First-principles data

Formula & Space group & System & Functional & Remark & Work function [eV] \\
\hline
Al & - & (0001) surface slab, roughly 12 angstroms thick & GGA-PBE & - & 4.12 \\
Sb₂Te₃ & - & Br substituting for Te (3-fold site) in a sheet, site fraction 1/21 & r2SCAN meta-GGA & doubtful & 4.15 \\
C11b Al₂Fe(100) surface & - & d_slab = 4.5 Å & GGA-PBEsol & doubtful & 4.30 \\
MoSeTe & Pnma & two-dimensional crystal, 1-layer slab & PBE+D3(BJ) & - & 4.57 \\